Calculated properties

[RPBE molecular dynamics] clean Pt(111), one impact of a neutral 14.3 eV Xe atom, θ_i = 45° from the normal, impact parameters b_1 = 0.44 Å and b_2 = 1.89 Å (both top-layer Pt), T_s = 0 K (remark: not checked against measurements; one trajectory, not a mean): maximum depth d_max of Xe below the topmost host atom (negative above it) = -1.62 angstrom, greatest recoil energy of any of the slab's atoms = 5.55 eV